DFT results

| compound | system | method | remark | O 1s core-level binding energy shift relative to the O average in the defect-free film [eV] |
|---|---|---|---|---|
| amorphous InGaZnO4 of low density (5.53 g/cm³) | O atom (neighbours Ga at 1.80 Å (which has 4 O), Zn at 1.95 Å (4 O), In at 2.08 Å (3 O); 1.72 Å from the defect) at an O vacancy (charge 0; the missing O was bonded to 3 In and 1 Ga; nearest metals In at 2.2 Å, Ga at 2.2 Å, In at 2.4 Å, In at 2.8 Å and In at 3.0 Å) | r2SCAN ΔSCF | not checked against measurements; a learned potential made the glass | 0.54 |